First-principles data

When a Ga atom (bonded to 4 O; 3.62 Å from the defect) at an O vacancy holding one H (charge +1; as H on metal; the missing O was bonded to 2 Ga and 1 Zn; nearest metals Ga at 1.9 Å, Ga at 2.0 Å, Zn at 2.6 Å, Zn at 3.0 Å and Zn at 3.4 Å) in a-GaZnO (Ga:Zn = 1:5) is calculated with LAK on r2SCAN geometries (remark: such values missed their lab check; a learned potential made the glass), the C_Q (e²qQ/h) of ⁷¹Ga is -15.6 MHz.
We ran HSE06 on r2SCAN geometries on the V_Ga defect at the 30° Shockley partial with P core in cubic gallium phosphide (F-43m, cubic) (Burgers vector 1/6⟨112⟩, line along ⟨110⟩, glide plane (111), core structure: glide set, with its core atoms paired along the line, one defect per 15.4 Å of line) (remark: the same calculation in r2SCAN missed its lab check in Si; includes the potential of a charged line, which depends on the cell; a neighbour fills the vacancy at the core or in the bulk) and found that its E_b to the dislocation (E_b > 0 attractive), E_F − E_VBM = 0.36 eV is 1.20 eV and its E_b to the dislocation (E_b > 0 attractive), E_F − E_VBM = 1.34 eV is 1.30 eV.
We ran RPBE on r2SCAN geometries on a Re_Si center in orthorhombic titanium monosilicide (Pnma, orthorhombic) (remark: not checked against measurements) and found that its solution energy of Re relative to bulk Re and bulk Si is 2.30 eV.
We ran HSE06 on the (Zr_Hf + Mg_Hf) complex in baddeleyite-type hafnium oxide (charge -1, spin 1/2, about C1 symmetry, nucleus: O with 3 Hf at 2.04 to 2.18 Å, 2.71 Å from the atom with the most spin) (remark: this charge is never the stable one) and found that its ¹⁷O HFC principal value A_ii (lowest in magnitude) is -2.14 MHz, its ¹⁷O principal hyperfine coupling constant (middle by magnitude) is -2.52 MHz, its largest-magnitude principal value of the ¹⁷O hyperfine tensor is -26.8 MHz and its A_iso^core(¹⁷O) is 6.72 MHz.